Calculated properties

Task: estimate the SCAN+rVV10 result for SiC2N4 in No. 224.
Answer: volume 20.8 Å³/atom

Task: estimate the r2SCAN result for Ba3Mg3In2Ga in P-62m (+3% biaxial strain in the (11-20) plane).
Answer: density of states within about 0.2 eV of the Fermi level 0.855 states/eV per atom and mean in-plane stress, positive in tension 1.240 GPa